Simulation summary

The reaction N-H* + SiH2(NHtBu)2 → N-SiH2(NHtBu)* + tBuNH2 (first ligand exchange) on β-Si<sub>3</sub>N<sub>4</sub>(0001) substrate with reactive-site densities of 6.0 NH<sub>2</sub>/nm² and 6.0 NH/nm² (surface supercell of 1.50 nm²) was studied in r²SCAN+rVV10, where its length of the new Si-N bond in the product equals 1.70 Å.